DFT results

Mg2LaZn4 (I4/mmm); PBEsol; lowest optical phonon at the zone centre (negative if imaginary): 57.67 cm⁻¹